{"formula": "rhombohedral Ga2PCl", "sg": "R-3m, #166", "xc": "PET-OMAD-S (machine-learned potential)", "volume per atom [Å^3/atom]": 19}
{"formula": "monoclinic YScAl2O6", "sg": "P2_1/c, #14", "xc": "SevenNet-0+D3(BJ) (machine-learned potential)", "lowest ω_opt(Γ) (< 0 if imaginary) [cm-1]": -63.57}